Calculated properties

Calculations on atomic layer deposition (thermal) of cobalt on Co(0001) from the amidinate Co(iPr-amd)2 and then SiH4 (doses: 10 Pa for 2 s then 100 Pa for 10 s, with 5 s purges, iPr-amd: N,N'-diisopropylacetamidinate) with a mean-field microkinetic model on rev-vdW-DF2 (worse than guessing on published processes) (remark: this model missed its lab check; the precursor already loosens a ligand as it lands; the model has no sink for the precursor's carbon, so any that stays limits growth; saturation is unsure, as dense layers rebuild the surface; no growth of Co, with solid Si favoured; that may be false, as this functional puts deposition too far uphill) yield a net Co growth per cycle at 100 °C of 0.00 atoms/nm², a net Co growth per cycle at 200 °C of 0.00 atoms/nm², a net Co growth per cycle at 300 °C of 0.00 atoms/nm² and a net Co growth per cycle at 400 °C of 0.00 atoms/nm².

Calculations on thermal CoSi2 ALD (Co(iPr-dad)2 → SiH3Cl) on the (110) face of CoSi2 terminated by both Co and Si (doses: 10 Pa for 2 s then 100 Pa for 10 s, with 5 s purges, iPr-dad: 1,4-diisopropyl-1,4-diazabutadiene) with a mean-field microkinetic model on RPBE//rev-vdW-DF2 (worse than guessing on published processes) (remark: this model missed its lab check; the model has no sink for the precursor's carbon, so any that stays limits growth; saturation is unsure, as dense layers rebuild the surface; no growth of CoSi2; that may be false, as this functional puts deposition too far uphill) yield a net Co growth per cycle at 200 °C of 0.00 atoms/nm², a net Si growth per cycle at 200 °C of 0.00 atoms/nm², a net Co growth per cycle at 300 °C of 0.00 atoms/nm², a net Si growth per cycle at 300 °C of 0.00 atoms/nm², a net Co growth per cycle at 400 °C of 0.00 atoms/nm² and a net Si growth per cycle at 400 °C of 0.00 atoms/nm².